When interstitial O in K3MnCrO8 (R3m) is calculated with r2SCAN with HSE06 band edges, the number of singly occupied orbitals in the +1 charge state is 1 and the number of singly occupied orbitals in the 0 charge state is 0.00.

When the N vacancy in C12H16CaK2N12O16 (#12) (site 4g at 0 0.15 0) is calculated with r2SCAN+rVV10 with HSE06 band edges (remark: further charges may be stable), the ZPL of the conduction-band-to-defect transition (initial charge state +1) is 3.15 eV, the Franck–Condon shift for electron capture at charge +1 is 1.01 eV, the mean phonon energy Eph for capture of an electron by the +1 charge state is 163 meV, the lower bound on the Huang–Rhys factor S for electron capture in charge state +1 is 6.2, the configuration-coordinate crossing-point barrier for electron capture by the +1 charge state is 1.14 eV and the PL peak position for radiative electron capture by the +1 charge state is 2.15 eV.

When the (101) face of LaPd4In2 (#139) (terminated by 2 Pd over In) is calculated with DFT-r2SCAN, the isotropic part of the surface stress tensor (positive for tension) is 0.9 N/m.

When the B vacancy in lithium metaborate (LiBO2) (#122) (in the growth that favours it most) is calculated with r2SCAN with HSE06 band edges, the E_form at the VBM (q = -3) is 14.35 eV.

When S-site N in InAsS3 (#36) (site 4a at 0 0.08 0.34, in the growth that favours it most) is calculated with r2SCAN+rVV10 with HSE06 band edges, the E_form at the VBM (q = +1) is 3.44 eV, the E_form at the VBM (q = 0) is 3.23 eV and the E_form at the VBM (q = -1) is 3.25 eV.

When Si migration by the vacancy mechanism in Y2O3 (Ia-3) (bixbyite, on Y's site, paired with a vacancy of Y, charge -2) is calculated with DFT-r2SCAN, the 3D migration barrier is 2.80 eV and the highest TS energy among impurity hops is 2.23 eV.

When the Se vacancy in Mo3Se4S2 (#156) (site 1b at 1/3 2/3 0.08, in the growth that favours it most) is calculated with r2SCAN+rVV10 with HSE06 band edges (remark: further charges may be stable), the defect formation energy E^f for a mid-gap Fermi level is 1.66 eV.

When migration of the Au interstitial in carbon (C) (diamond-cubic, q=+1) is calculated with DFT-HSE06, the 3D migration barrier is 5.05 eV.